When a (110) slab of Au₈Ge (I4/mmm, #139) (6.2 Å film) is calculated with r2SCAN, the E_surf is 1.0 J/m². When a (110) slab of inverse Heusler Fe₂CoSi (3.9 Å film) is calculated with BEEF-vdW (remark: doubtful: it includes the strain energy of another functional's geometry), the E_surf is 2.3 J/m².